clean NiAl(110) surface, ordered monolayer of the phosphonic acid C6H7O3P (R-PO(OH)2 → RPO3* + H2, R = phenyl), 4.33 molecules per nm², 2 per cell | optB88-vdW on rev-vdW-DF2 geometries (remark: not checked against measurements) | ΔE_rxn per molecule (vs uncoated surface + gas, negative if favourable) -2.88 eV
clean wurtzite ZnO(10-10) slab, ordered monolayer of the carboxylic acid C8H8O2 (R-COOH → RCOO* + H*, R = benzyl, H* on a surface anion), 3.98 molecules per nm², 2 per cell | BEEF-vdW on rev-vdW-DF2 geometries (remark: not checked against measurements) | ΔE_rxn per molecule (vs uncoated surface + gas, negative if favourable) -2.17 eV
clean TiN(100) surface, ordered monolayer of the thiol C7H8S (R-SH → RS* + ½ H2, R = benzyl), 4.48 molecules per nm², 2 per cell | rev-vdW-DF2 (remark: not checked against measurements) | ΔE_rxn per molecule (vs uncoated surface + gas, negative if favourable) -1.49 eV | grafting energy per unit area from the vapour onto the ungrafted surface (negative = favourable) -6.7 eV/nm² | Φ_bare 3.18 eV
unpassivated (110) face of rutile-structured SnO2, ordered monolayer of the sulfonic acid C12H26O3S (R-SO3H → RSO3* + H*, R = dodecyl, H* on a surface anion), 2.33 molecules per nm², 1 per cell | rev-vdW-DF2 (remark: not checked against measurements; sensitive to the slab's thickness) | ΔE_rxn per molecule (vs uncoated surface + gas, negative if favourable) -3.79 eV | grafting energy per unit area from the vapour onto the ungrafted surface (negative = favourable) -8.8 eV/nm²
clean TiC(100) surface, ordered monolayer of the thiol C4H10S (R-SH → RS* + ½ H2, R = butyl), 3.57 molecules per nm², 1 per cell | r²SCAN+rVV10 on rev-vdW-DF2 geometries (remark: not checked against measurements) | ΔE_rxn per molecule (vs uncoated surface + gas, negative if favourable) -1.19 eV | Φ_bare 4.56 eV
unmodified aluminum (111), ordered monolayer of the sulfonic acid C4H10O3S (R-SO3H → RSO3* + ½ H2, R = butyl), 3.63 molecules per nm², 1 per cell | rev-vdW-DF2 (remark: not checked against measurements; a thicker slab binds a little more weakly) | ΔE_rxn per molecule (vs uncoated surface + gas, negative if favourable) -2.41 eV | grafting energy per unit area from the vapour onto the ungrafted surface (negative = favourable) -8.8 eV/nm²
clean GaN(10-10) surface, ordered monolayer of the amine C10H6F17N (R-NH2 → RNH2*, R = 1H,1H,2H,2H-perfluorodecyl), 2.03 molecules per nm², 1 per cell | rev-vdW-DF2 (remark: not checked against measurements; protons moved, so the layer isn't quite the equation's product) | ΔE_rxn per molecule (vs uncoated surface + gas, negative if favourable) -2.81 eV | grafting energy per unit area from the vapour onto the ungrafted surface (negative = favourable) -5.7 eV/nm²
unmodified titanium (0001), ordered monolayer of the thiol C4H10S (R-SH → RS* + ½ H2, R = butyl), 3.85 molecules per nm², 2 per cell | r²SCAN+rVV10 on rev-vdW-DF2 geometries (remark: not checked against measurements; r2SCAN+rVV10's magnetism here may be an artefact; without spin, though the layer may be magnetic) | ΔE_rxn per molecule (vs uncoated surface + gas, negative if favourable) -3.43 eV
bare α-Al2O3(0001) slab, ordered monolayer of the phosphonic acid C7H9O3P (R-PO(OH)2 → RPO3H* + H*, R = benzyl, H* on a surface anion), 2.56 molecules per nm², 1 per cell | optB88-vdW on rev-vdW-DF2 geometries (remark: not checked against measurements; protons moved, so the layer isn't quite the equation's product; includes a rearrangement of the surface) | ΔE_rxn per molecule (vs uncoated surface + gas, negative if favourable) -5.00 eV
unpassivated (110) face of rutile-structured GeO2, ordered monolayer of the carboxylic acid C11H5F17O2 (R-COOH → RCOO* + H*, R = 1H,1H,2H,2H-perfluorodecyl, H* on a surface anion), 2.24 molecules per nm², 2 per cell | BEEF-vdW on rev-vdW-DF2 geometries (remark: not checked against measurements; sensitive to the slab's thickness) | ΔE_rxn per molecule (vs uncoated surface + gas, negative if favourable) -2.47 eV
bare Pt(111), ordered monolayer of the amine C4H11N (R-NH2 → RNH2*, R = butyl), 4.28 molecules per nm², 2 per cell | optB88-vdW on rev-vdW-DF2 geometries (remark: not checked against measurements) | ΔE_rxn per molecule (vs uncoated surface + gas, negative if favourable) -1.39 eV
unmodified tantalum (110), ordered monolayer of the alkyne C6H10 (R-C≡CH → RCC* + ½ H2, R = butyl), 3.72 molecules per nm², 2 per cell | BEEF-vdW on rev-vdW-DF2 geometries (remark: not checked against measurements) | ΔE_rxn per molecule (vs uncoated surface + gas, negative if favourable) -3.78 eV | Φ_bare 5.01 eV
β-Mo2N, clean (001) surface, ordered monolayer of the carboxylic acid C19H38O2 (R-COOH → RCOO* + ½ H2, R = octadecyl), 3.69 molecules per nm², 2 per cell | r²SCAN+rVV10 on rev-vdW-DF2 geometries (remark: not checked against measurements; r2SCAN+rVV10's magnetism here may be an artefact; the uncoated surface has a lower, rebuilt form) | ΔE_rxn per molecule (vs uncoated surface + gas, negative if favourable) -3.96 eV
bare Au(111), ordered monolayer of the carboxylic acid C13H23F3O2 (R-COOH → RCOO* + ½ H2, R = 12,12,12-trifluorododecyl), 4.58 molecules per nm², 1 per cell | BEEF-vdW on rev-vdW-DF2 geometries (remark: not checked against measurements; without the herringbone reconstruction) | ΔE_rxn per molecule (vs uncoated surface + gas, negative if favourable) -0.32 eV | Φ_bare 5.34 eV
bare tetragonal SrTiO3(001), TiO2-ended, ordered monolayer of the thiol C6H6S (R-SH → RS* + H*, R = phenyl, H* on a surface anion), 2.2 molecules per nm², 2 per cell | optB88-vdW on rev-vdW-DF2 geometries (remark: not checked against measurements) | ΔE_rxn per molecule (vs uncoated surface + gas, negative if favourable) -1.86 eV
unpassivated (110) face of rutile-structured TiO2, ordered monolayer of the phosphonic acid C11H25O3P (R-PO(OH)2 → RPO3H* + H*, R = undecyl, H* on a surface anion), 5.23 molecules per nm², 2 per cell | rev-vdW-DF2 (remark: not checked against measurements; sensitive to the slab's thickness; not every molecule is bonded to the surface; protons moved, so the layer isn't quite the equation's product) | ΔE_rxn per molecule (vs uncoated surface + gas, negative if favourable) -2.69 eV | grafting energy per unit area from the vapour onto the ungrafted surface (negative = favourable) -14.1 eV/nm²
bare CoSi2(111), ending in a Si-Co-Si trilayer, ordered monolayer of the thiol C12H26S (R-SH → RS* + ½ H2, R = dodecyl), 4.1 molecules per nm², 2 per cell | BEEF-vdW on rev-vdW-DF2 geometries (remark: not checked against measurements) | ΔE_rxn per molecule (vs uncoated surface + gas, negative if favourable) -1.69 eV | Φ_bare 5.37 eV
bare tetragonal W2N(001), of the β-Mo2N type, ordered monolayer of the amine C8H19N (R-NH2 → RNH2*, R = octyl), 3.64 molecules per nm², 2 per cell | r²SCAN+rVV10 on rev-vdW-DF2 geometries (remark: not checked against measurements; the uncoated surface has a lower, rebuilt form) | ΔE_rxn per molecule (vs uncoated surface + gas, negative if favourable) -2.10 eV
clean RuAl(110) surface, ordered monolayer of the thiol C18H38S (R-SH → RS* + ½ H2, R = octadecyl), 5.32 molecules per nm², 2 per cell | BEEF-vdW on rev-vdW-DF2 geometries (remark: not checked against measurements; r2SCAN+rVV10's magnetism here may be an artefact) | ΔE_rxn per molecule (vs uncoated surface + gas, negative if favourable) -2.54 eV | Φ_bare 4.91 eV
unmodified ruthenium (0001), ordered monolayer of the phosphonic acid C7H9O3P (R-PO(OH)2 → RPO3H* + ½ H2, R = benzyl), 4.54 molecules per nm², 2 per cell | BEEF-vdW on rev-vdW-DF2 geometries (remark: not checked against measurements) | ΔE_rxn per molecule (vs uncoated surface + gas, negative if favourable) -1.33 eV | Φ_bare 5.23 eV
β-Ga2O3, clean (010) surface, ordered monolayer of the amine C12H27N (R-NH2 → RNH2*, R = dodecyl), 2.91 molecules per nm², 2 per cell | r²SCAN+rVV10 on rev-vdW-DF2 geometries (remark: not checked against measurements; the uncoated surface has a lower, rebuilt form; includes a rearrangement of the surface) | ΔE_rxn per molecule (vs uncoated surface + gas, negative if favourable) -2.73 eV
unmodified cobalt (0001), ordered monolayer of the carboxylic acid C13H23F3O2 (R-COOH → RCOO* + ½ H2, R = 12,12,12-trifluorododecyl), 4.76 molecules per nm², 1 per cell | rev-vdW-DF2 (remark: not checked against measurements) | ΔE_rxn per molecule (vs uncoated surface + gas, negative if favourable) -1.95 eV | grafting energy per unit area from the vapour onto the ungrafted surface (negative = favourable) -9.3 eV/nm² | Φ_bare 5.23 eV
bare hexagonal La2O3(0001), ordered monolayer of the amine C10H6F17N (R-NH2 → RNH2*, R = 1H,1H,2H,2H-perfluorodecyl), 2.99 molecules per nm², 2 per cell | optB88-vdW on rev-vdW-DF2 geometries (remark: not checked against measurements) | ΔE_rxn per molecule (vs uncoated surface + gas, negative if favourable) -1.95 eV
bare Rh(111), ordered monolayer of the phosphonic acid C12H27O3P (R-PO(OH)2 → RPO3* + H2, R = dodecyl), 4.6 molecules per nm², 2 per cell | r²SCAN+rVV10 on rev-vdW-DF2 geometries (remark: not checked against measurements) | ΔE_rxn per molecule (vs uncoated surface + gas, negative if favourable) -1.96 eV | Φ_bare 5.25 eV